Q: What does r2SCAN+rVV10 give for NaRb2AsCl6 (Fm-3m)?
A: The net spin moment is 0.00 Bohr magnetons per atom.

Task: estimate the r²SCAN result for Cu8Ni4Fe3AlS16 (I-42m).
Answer: net spin moment 0.00 Bohr magnetons per atom

Q: What does r²SCAN give for Cu8As15TeO48 (C2) (remark: the magnetic order is undecided)?
A: The net spin moment is 0.10 Bohr magnetons per atom.

Q: What does r²SCAN give for Ta2MnCu3Rb6Se4S8 (Fddd) (remark: the magnetic order is undecided)?
A: The net spin moment is 0.00 Bohr magnetons per atom.

Task: estimate the r²SCAN result for ordered In0.5Ga0.5As (P-42c).
Answer: net spin moment 0.00 Bohr magnetons per atom

Q: What does r2SCANh give for Ga15CuY16O48 (P-1) (remark: the magnetic order is undecided)?
A: The net spin moment is 0.03 Bohr magnetons per atom.

Q: What does r²SCAN give for Cu3Cd2Ga (P4132)?
A: The net spin moment is 0.00 Bohr magnetons per atom.

Q: What does r2SCANh give for Al2RuCa (Cmcm)?
A: The net spin moment is 0.00 Bohr magnetons per atom.

Q: What does r²SCAN give for VTa3O (Cm)?
A: The net spin moment is 0.00 Bohr magnetons per atom.

Task: estimate the r²SCAN result for AlReW4Si4 (P4/nmm).
Answer: net spin moment 0.00 Bohr magnetons per atom

Q: What does r²SCAN give for Nb (Pmma)?
A: The net spin moment is 0.00 Bohr magnetons per atom.

Task: estimate the optB86b-vdW result for GeTe (P-31c).
Answer: net spin moment 0.00 Bohr magnetons per atom

Q: What does r²SCAN give for CaRb2O2 (Pbcn)?
A: The net spin moment is 0.00 Bohr magnetons per atom.

Q: What does r2SCAN+rVV10 give for BaGe (I4_1/amd)?
A: The net spin moment is 0.00 Bohr magnetons per atom.

Q: What does r2SCAN+rVV10 give for TaNF2 (P-6m2)?
A: The net spin moment is 0.00 Bohr magnetons per atom.

Q: What does r²SCAN give for spinel MoNa2O4?
A: The net spin moment is 0.00 Bohr magnetons per atom.